PbTe (110) (Fm-3m) on an Y2SiO5 (20-1) (C2/c) substrate, fit 4 was studied in r2SCAN+rVV10 with HSE06 band edges, where its valence offset (film less substrate) equals 3.47 eV and its conduction offset (film less substrate) equals -2.70 eV.

Within r2SCAN+rVV10 with HSE06 band edges, BaCu2Se2 (101) (Pnma) on a CaIn2P2 (0001) (P63/mmc) substrate, fit 2 is found to have a valence offset (film less substrate) of -0.722 eV and a conduction offset (film less substrate) of -0.174 eV.

CdTe (110) (F-43m) on an InSb (110) (F-43m) substrate was studied in r2SCAN+rVV10 with HSE06 band edges, where its valence offset (film less substrate) equals -0.737 eV and its conduction offset (film less substrate) equals 0.466 eV. As measured, the interface of InSb with CdTe has a valence band offset of 0.87 eV (in size).

Within r2SCAN+rVV10 with HSE06 band edges, ZrSiO4 (100) (I41/amd) on a BAs (111)B (F-43m) substrate is found to have a valence offset (film less substrate) of -4.94 eV and a conduction offset (film less substrate) of -0.207 eV.

P3121 BaZnO2(10-10) on F-43m ScNiSb(110), fit 2 was studied in r2SCAN+rVV10 with HSE06 band edges, where its valence offset (film less substrate) equals -3.55 eV and its conduction offset (film less substrate) equals 0.0656 eV.

Bi2Se3 (0001) (R-3m) on a Bi2S3 (100) (Pnma) substrate was studied in r2SCAN+rVV10 with HSE06 band edges, where its valence offset (film less substrate) equals 0.269 eV and its conduction offset (film less substrate) equals -1.14 eV.

P63/mmc K3Sb(0001) on P63/mmc MoSe2(0001), fit 2 was studied in r2SCAN+rVV10 with HSE06 band edges, where its valence offset (film less substrate) equals 0.895 eV and its conduction offset (film less substrate) equals 0.362 eV.

Within r2SCAN+rVV10 with HSE06 band edges, ZnTe (110) (F-43m) on a CuInSe2 (110) (I-42d) substrate is found to have a valence offset (film less substrate) of 0.0655 eV and a conduction offset (film less substrate) of 1.36 eV.

Within r2SCAN+rVV10 with HSE06 band edges, GaF3 (01-12) (R-3c) on a BAs (110) (F-43m) substrate is found to have a valence offset (film less substrate) of -6.08 eV and a conduction offset (film less substrate) of -0.0765 eV.

Within r2SCAN+rVV10 with HSE06 band edges, Sr2GeSe4 (010) (Ama2) on a HfO2 (100) (P42/nmc) substrate, fit 2 is found to have a valence offset (film less substrate) of 1.90 eV and a conduction offset (film less substrate) of -1.77 eV.

Within r2SCAN+rVV10 with HSE06 band edges, SnS2 (0001) (P-3m1) on a Sr2PdO3 (001) (Immm) substrate is found to have a valence offset (film less substrate) of -0.893 eV and a conduction offset (film less substrate) of -0.640 eV.

Na3OCl (100) (Pm-3m) on a BaZrN2 (001) (P4/nmm) substrate was studied in r2SCAN+rVV10 with HSE06 band edges, where its valence offset (film less substrate) equals -2.28 eV and its conduction offset (film less substrate) equals -0.605 eV.

FeSi (100) (P213) on a Zr3GeO8 (101) (I-42m) substrate was studied in r2SCAN+rVV10 with HSE06 band edges, where its valence offset (film less substrate) equals 3.04 eV and its conduction offset (film less substrate) equals -1.22 eV.

SiO2 (100) (P41212) on an Al2O3 (01-12) (R-3c) substrate, fit 3 was studied in r2SCAN+rVV10 with HSE06 band edges, where its valence offset (film less substrate) equals 0.399 eV and its conduction offset (film less substrate) equals -0.242 eV.

InGaSb2 (001) (P-4m2) [zincblende (100)] on a PbTiO3 (100) (P4mm) substrate was studied in r2SCAN+rVV10 with HSE06 band edges, where its valence offset (film less substrate) equals 2.68 eV and its conduction offset (film less substrate) equals -0.0688 eV.

Within r2SCAN+rVV10 with HSE06 band edges, Mg4Ta2O9 (0001) (P-3c1) on a CdTe (111)A (F-43m) substrate, fit 2 is found to have a valence offset (film less substrate) of -3.26 eV and a conduction offset (film less substrate) of 1.34 eV.

Within r2SCAN+rVV10 with HSE06 band edges, BN (110) (F-43m) on a B6O (01-12) (R-3m) substrate, fit 2 is found to have a valence offset (film less substrate) of -2.14 eV and a conduction offset (film less substrate) of 0.845 eV.

Within r2SCAN+rVV10 with HSE06 band edges, CsBr (110) (Pm-3m) on a BaSnO3 (100) (Pm-3m) substrate is found to have a valence offset (film less substrate) of -0.308 eV and a conduction offset (film less substrate) of 2.67 eV.

Within r2SCAN+rVV10 with HSE06 band edges, P63/mmc LiO(11-20) on Fd-3m Si(110) is found to have a valence offset (film less substrate) of -3.34 eV and a conduction offset (film less substrate) of -0.0957 eV.

Within r2SCAN+rVV10 with HSE06 band edges, TlBiS2 (0001) (R-3m) on a Cs2S (101) (Pnma) substrate is found to have a valence offset (film less substrate) of 0.350 eV and a conduction offset (film less substrate) of -2.47 eV.

Within r2SCAN+rVV10 with HSE06 band edges, RbHoO2 (10-14) (R-3m) on a K2O (111) (Fm-3m) substrate, fit 2 (remark: 4f levels left out) is found to have a valence offset (film less substrate) of -1.48 eV and a conduction offset (film less substrate) of 0.365 eV.

RuSb2 (010) (Pnnm) on a ScAl3C3 (10-12) (P63/mmc) substrate, fit 2 was studied in r2SCAN+rVV10 with HSE06 band edges, where its valence offset (film less substrate) equals 0.260 eV and its conduction offset (film less substrate) equals 0.0521 eV.

Within r2SCAN+rVV10 with HSE06 band edges, BeSe (110) (F-43m) on a WSe2 (0001) (P63/mmc) substrate, fit 2 is found to have a valence offset (film less substrate) of -1.34 eV and a conduction offset (film less substrate) of 0.583 eV.

Within r2SCAN+rVV10 with HSE06 band edges, BaMg2Sb2 (0001) (P-3m1) on a ZnTe (110) (F-43m) substrate is found to have a valence offset (film less substrate) of 0.208 eV and a conduction offset (film less substrate) of -0.659 eV.

Within r2SCAN+rVV10 with HSE06 band edges, GaN (11-20) (P63mc) on a HfO2 (100) (P42/nmc) substrate is found to have a valence offset (film less substrate) of 1.86 eV and a conduction offset (film less substrate) of -1.25 eV. When the interface of GaN with HfO2 is measured, the valence band offset is 0.3 eV (in size) and the conduction band offset is 1 eV (HfO2's edge is the higher, plasma-enhanced ALD film, in situ XPS/UPS).

NaScO2 (0001) (R-3m) on a Si3N4 (10-10) (P31c) substrate was studied in r2SCAN+rVV10 with HSE06 band edges, where its valence offset (film less substrate) equals -0.729 eV and its conduction offset (film less substrate) equals -1.09 eV.

RbAgO (101) (I4/mmm) on a MoSe2 (0001) (P63/mmc) substrate, fit 2 was studied in r2SCAN+rVV10 with HSE06 band edges, where its valence offset (film less substrate) equals 0.331 eV and its conduction offset (film less substrate) equals 1.81 eV.

BaHCl (001) (P4/nmm) on a BaNiO3 (11-20) (P63/mmc) substrate was studied in r2SCAN+rVV10 with HSE06 band edges, where its valence offset (film less substrate) equals 1.20 eV and its conduction offset (film less substrate) equals 2.43 eV.

Within r2SCAN+rVV10 with HSE06 band edges, F-43m ScAuSn(110) on Pnma Sb2S3(100) is found to have a valence offset (film less substrate) of 0.986 eV and a conduction offset (film less substrate) of -0.644 eV.

Ca4Bi2O (001) (I4/mmm) on a SiO2 (10-11) (P3221) substrate, fit 2 was studied in r2SCAN+rVV10 with HSE06 band edges, where its valence offset (film less substrate) equals 5.29 eV and its conduction offset (film less substrate) equals -1.65 eV.

BaAgP (10-10) (P63/mmc) on a BaSnO3 (100) (Pm-3m) substrate was studied in r2SCAN+rVV10 with HSE06 band edges, where its valence offset (film less substrate) equals 3.11 eV and its conduction offset (film less substrate) equals 1.26 eV.

Within r2SCAN+rVV10 with HSE06 band edges, In2Si2O7 (110) (C2/m) on a BN (0001) (P63/mmc) substrate is found to have a valence offset (film less substrate) of -1.97 eV and a conduction offset (film less substrate) of -2.71 eV.